optB88-vdW//r²SCAN+rVV10 gives the reaction C4H9S* → C4H9* + S* at a full inhibitor layer of butanethiol (bound by BuSH → C4H9S* + ½ H2; 5.7 per nm²) on bare Ru(0001) (1.57 nm² cell) (remark: r2SCAN+rVV10 missed its lab check on layers' densities and losses; the products may lie far above their lowest places) a reaction energy to the adsorbed products of 0.22 eV.
HSE06 (relaxed in HSE06) predicts that substitutional F on the O site in amorphous In-Zn-O (In:Zn = 1:1) (at an O site with original bond lengths of 1.86 and 1.88 Å (Zn–O) and 2.07 Å (In–O)) (remark: a learned potential made the glass; not checked against measurements; one site in one model) has a charge-state transition level (+/-) under the CBM of -0.58 eV.
PBEsol at r²SCAN's lattice gives Al on Si's site next to B on Si's site in diamond cubic Si (space group Fd-3m) (charge -1, C3v symmetry) an average B–Si bond length (3 bonds of the defect B, 64-site supercell, single k-point) of 2.040 angstrom and a length of the Al–B bond at the defect center in a supercell of 64 lattice sites with single-k-point sampling of 2.204 angstrom.
DD-RSH-CAM predicts that a Mg interstitial defect (Mg_i) in monoclinic GaAl7N8 (space group Cm, #8) (chemically ordered alloy) has a nearest-neighbour distance d_NN of Mg (neighbour: N), charge +2 of 2.00 angstrom and a nearest-neighbour distance d_NN of Mg (neighbour: N), charge 0 of 2.06 angstrom.